Q: What does scalar-relativistic LDA give for an isolated pair of neutral Mg and Nb atoms (lowest electronic state found, classical scattering by the repulsive part of the potential, by centre-of-mass energy) (remark: not checked against measurements)?
A: The momentum transfer cross-section σ_mt at a collision energy of 100 eV is 3.65 Å², the momentum transfer cross-section σ_mt at a collision energy of 300 eV is 2.04 Å², the momentum transfer cross-section σ_mt at a collision energy of 1000 eV is 0.993 Å² and the momentum transfer cross-section σ_mt at a collision energy of 3000 eV is 0.466 Å².

Task: estimate the ωB97M-V/C-PCM//B3LYP-D4 with no outer waters result for the aqueous equilibrium [Cu(NH3)2]⁺ + NH3 ⇌ [Cu(NH3)3]⁺ (remark: the same calculation in ωB97M-V/SMD missed its lab check).
Answer: log10 of the association constant at 25 °C 0.7

Q: What does r2SCAN-D4//ωB97X-D3(BJ) give for the gas-phase ion-pair formation e⁻ + GeCl3(NHMe) → GeCl3⁻ + NHMe⁺ (rearranged) + e⁻ (remark: not checked against measurements)?
A: The thermochemical threshold E_th(0 K) is 5.49 eV.

Task: estimate the ωB97M-V//ωB97X-D3(BJ) result for the gas-phase protolysis CuCl + CH3OH → Cu(CH3O) + HCl (remark: this method missed its lab check on transition metals' reaction enthalpies).
Answer: ΔH_r(T = 298 K) 131.2 kJ mol⁻¹, ΔG_rxn (100 °C, 1 bar) 131.9 kJ mol⁻¹, ΔG_rxn (200 °C, 1 bar) 132.0 kJ mol⁻¹, ΔG_rxn (300 °C, 1 bar) 132.0 kJ mol⁻¹ and ΔG_rxn (400 °C, 1 bar) 132.0 kJ mol⁻¹

Q: What does ωB97X-D3(BJ) give for gaseous ZnCl2(NH3)⁻ (doublet, anion of: amminedichlorozinc)?
A: The distance from central Zn to ligand Cl is 2.346 Å, the R_Zn–N is 2.245 Å, the angle between two Zn–Cl bonds is 113 deg and the chlorine–zinc–nitrogen angle is 89 deg.

Q: What does r2SCAN give for a substitutional Ru dopant in C [Fd-3m] (remark: the spin is unsure)?
A: The unpaired electron count at charge +1 is 1, the unpaired electron count at charge 0 is 0.0, the unpaired electron count at charge -1 is 1, the μ_Ru in the PAW sphere at defect charge state q = +1 is 0.79 μ_B and the μ_Ru in the PAW sphere at defect charge state q = -1 is 0.38 μ_B.

Task: estimate the r2SCAN result for tetragonal (P42/nmc) HfO2 with Ca on 3.12% of the cation sites and compensating vacancies on 1.56% of the O sites (clamped to the polar phase's (111) plane at +1% biaxial strain, in its own lowest orientation, one quasi-random Hf31CaO63 cell) (remark: the same calculation in r2SCAN+rVV10 missed its lab check; the tetragonal cell is distorted, and is tetragonal only on average).
Answer: direction-averaged clamped-strain static permittivity 27.6, static κ normal to the film at fixed strain, fourfold axis about 55° off the film normal 26.3, smallest principal component of the clamped static dielectric tensor 20.6, intermediate principal component of the static permittivity tensor (clamped) 29.3 and largest principal low-frequency dielectric constant, clamped (fixed strain) 32.9

Task: estimate the r2SCAN+rVV10 result for w-Al0.67Sc0.33N:(Ti,C) with Ti substituting 8.33% of cations and C substituting 8.33% of anions (stress-free, Al28Sc16Ti4C4N44 SQS supercell, one configuration, monodomain) (remark: this method missed its lab check).
Answer: 33 component of the piezoelectric strain tensor d 32.0 pm/V, 31 component of the piezoelectric strain tensor d -11.1 pm/V, 15 component of the piezoelectric strain tensor d -1.7 pm/V and d33,f (clamped film, along c) 15.73 pm/V

Q: What does r2SCAN with spin–orbit coupling + Boltzmann transport with a constant mean free path give for Bi2Pt [P31m] (at the r2SCAN equilibrium geometry) (remark: the same calculation in r2SCAN missed its lab check; without dispersion, so weakly bound layers or chains may lie too far apart)?
A: The Hall carrier density at 295 K from the absolute value of the average Hall coefficient is 0.639 ×10²² cm⁻³ and the carrier Hall mobility normalised to a mean free path of 1 nm at 295 K is 2.32 cm²/(V s).

Task: estimate the PBEsol result for w-Al0.67Sc0.33N:(Zn,O) with Zn substituting 4.17% of cations and O substituting 4.17% of anions (no applied stress, one SQS realization with cell contents Al30Sc16Zn2N46O2) (remark: not checked against measurements).
Answer: a 3.283 Å and lattice parameter c 4.934 Å

Task: estimate the PBE0-D3(BJ) result for gaseous Ru(CO)4.
Answer: r_min(Ru–C) from the Ru center to the ligand 1.909 Å, longest Ru-C bond length from the central atom to a ligand 1.939 Å, partial charge on the central Ru from intrinsic atomic orbitals 0.21 e and Bader charge of the central Ru atom 0.61 e

Task: estimate the scalar-relativistic ωB97M-V result for a two-atom system of uncharged C and Si in free space (lowest-energy electronic solution found, vs. two non-interacting atoms) (remark: not checked against measurements).
Answer: interaction energy at a separation of 1.3 Å 0.643 eV, interaction energy at a separation of 1.4 Å -1.859 eV and interaction energy at a separation of 1.5 Å -3.425 eV